Calculations on trigonal BiGe2SbTe5 [P3m1, No. 156] with LDA (remark: doubtful: it includes the strain energy of another functional's geometry) yield a heat of formation of -0.07 eV per atom.
With WC, we obtain for cubic GdRu2 [Fd-3m, No. 227] a magnetic moment per atom of 2.24 μB/atom. When GdRu2 (C14, P63/mmc) is measured, the saturation moment per atom is 2.12 μB.